Computed values

Crystal  Symmetry  Case  Method  Calculated electronic band gap [eV]
Sc3PtGa2Al3  #189  (10-10)-oriented surface, thickness t = 5.8 Å  PBEsol  0.00